DFT results

| crystal | symmetry | case | theory | remark | result |
|---|---|---|---|---|---|
| BaF₅ISn₂ | Pmma, orthorhombic | electrons in the conduction band | HSE06+SOC | - | maximum PF/τ at 300 K 16 ×10¹⁰ W/(m K² s); maximum PF/τ at 600 K 38 ×10¹⁰ W/(m K² s); maximum PF/τ at 900 K 58 ×10¹⁰ W/(m K² s) |
| barium zinc niobate | P3̄m1, trigonal | p-type transport | HSE06+SOC | - | maximum PF/τ at 300 K 33 ×10¹⁰ W/(m K² s); maximum PF/τ at 600 K 60 ×10¹⁰ W/(m K² s); maximum PF/τ at 900 K 70 ×10¹⁰ W/(m K² s) |
| Sn2Sb2Te4S | P-3m1 | electrons | r²SCAN+SOC | The undoped crystal's own electrons and holes change the coefficient by 10 μV/K or more up to 10¹⁸ per cm³ at 300 K, up to 10¹⁹ at 600 K and up to 10²⁰ at 900 K, and the second set's often at heavier doping and lower temperature too. Those values, of which some even have their sign reversed, hang on the gap, and on giving electrons and holes the same relaxation time. r2SCAN usually makes a gap too narrow. HSE06 gives these bands a gap of 0.11 eV | maximum PF/τ at 300 K 18 ×10¹⁰ W/(m K² s); maximum PF/τ at 600 K 54 ×10¹⁰ W/(m K² s); maximum PF/τ at 900 K 89 ×10¹⁰ W/(m K² s) |
| Ge₃SeTe₂ | P3̄m1, trigonal | electrons in the conduction band | r²SCAN+SOC | The undoped crystal's own electrons and holes change the coefficient by 10 μV/K or more up to 10¹⁸ per cm³ at 300 K, up to 10¹⁹ at 600 K and up to 10²⁰ at 900 K, and the second set's often at heavier doping and lower temperature too. Those values, of which some even have their sign reversed, hang on the gap, and on giving electrons and holes the same relaxation time. r2SCAN usually makes a gap too narrow. HSE06 gives these bands a gap of 0.29 eV | maximum PF/τ at 900 K 470 ×10¹⁰ W/(m K² s) |
| Ta3AlC2 | P63/mmc | holes | HSE06+SOC | - | maximum PF/τ at 300 K 12 ×10¹⁰ W/(m K² s); maximum PF/τ at 600 K 32 ×10¹⁰ W/(m K² s); maximum PF/τ at 900 K 41 ×10¹⁰ W/(m K² s) |
| CaCu₂O₄ | I4₁/a, tetragonal | p-type transport | HSE06+SOC | The holes are so heavy that they may hop rather than move in bands, which the calculation assumes | maximum PF/τ at 300 K 24 ×10¹⁰ W/(m K² s); maximum PF/τ at 600 K 28 ×10¹⁰ W/(m K² s); maximum PF/τ at 900 K 27 ×10¹⁰ W/(m K² s) |
| F₁₂Sb₂Sr | P1̄, triclinic | p-type transport | HSE06+SOC | The holes are so heavy that they may hop rather than move in bands, which the calculation assumes | maximum PF/τ at 900 K 7.8 ×10¹⁰ W/(m K² s) |
| Al₂BaTe₄ | Cccm, orthorhombic | electrons in the conduction band | HSE06+SOC | - | highest power factor normalised by the relaxation time at 900 K with a Seebeck coefficient of magnitude no less than 100 microvolts per K 11 ×10¹⁰ W/(m K² s) |